DFT (PBEsol) predicts that the (100) surface of NbTi₂N₃ (space group No. 12) (12.9 Å film) has a work function φ of 3.11 eV.
DFT (PBEsol) gives the (100) surface of NiCoB₂ (space group No. 31) (7.4 Å film) a work function φ of 5.36 eV.
DFT (PBE) gives the (110) surface of NiVSi (space group No. 216) (9.6 Å film) a work function φ of 4.71 eV.
DFT (PBEsol) gives the (100) surface of MoW (space group No. 65) (9.4 Å film) a work function φ of 4.13 eV.
DFT (PBEsol) predicts that the (010) surface of HfPtSi (space group Pnma) (7.7 Å film) has a work function φ of 4.63 eV.
BLYP gives a (001) film of TaC (about 11 Å thick, with Ti for the outermost Ta) a work function φ of 3.66 eV.
DFT (PBEsol) predicts that the (010) surface of orthorhombic TiNiSi (space group Pnma) (3.6 Å film) has a work function φ of 4.53 eV.
DFT (PBE) predicts that a (100) film of MoNb (about 8 Å thick, with Re for the outermost Mo) has a work function φ of 3.88 eV.
PBE+D3(BJ) gives a sheet of ZrSeTe (space group No. 156) (2 layers) (remark: doubtful) a work function φ of 4.87 eV.
DFT (PBE) gives a (110) film of CuAu (about 10 Å thick) a work function φ of 4.77 eV.
DFT (PBE) predicts that the (001) surface of B20 CoGe (space group P213) (9.3 Å film) has a work function φ of 4.47 eV.
DFT (PBEsol) predicts that the (010) surface of NiTiZrSi₃ (space group No. 38) (5.6 Å film) has a work function φ of 4.39 eV.
DFT (PBE) gives the (10-10) surface of NiAs-type CrSb (space group P63/mmc) (10.3 Å film) a work function φ of 4.79 eV.
DFT (PBEsol) gives a (10-11) film of Cu₂Th (about 10 Å thick) a work function φ of 3.25 eV.
r2SCAN meta-GGA gives the (110) surface of CdCoIrSi (space group No. 99) (4.0 Å film) a work function φ of 4.63 eV.
DFT (PBEsol) gives the point defect V_Sb⁰ (next to 3 Se and 3 Te) in a sheet of GeSb₂SeTe₃ (28-atom cell) (remark: doubtful) a work function φ of 4.86 eV.